Calculated properties

compound & system & method & remark & result \\
\hline
rutile titanium dioxide & palladium on the titanium site, charge 0, atom: Ti with 6 O at 1.94 to 1.98 Å, 3.6 Å from the defect & HSE06 ΔSCF on r2SCAN geometries & such values missed their lab check, which had only other elements & core-level Ti 2p binding-energy shift (relative to the perfect crystal) -0.05 eV \\
baddeleyite-type hafnium oxide & lithium interstitial defect neighboring titanium on the hafnium site, charge +1, atom: Ti with 7 O at 1.91 to 2.49 Å and 1 Li at 2.37 Å, part of the defect & HSE06 ΔSCF on r2SCAN geometries & such values missed their lab check, which had only other elements & core-level Ti 2p binding-energy shift (relative to Ti on Hf's site at charge 0) 0.30 eV \\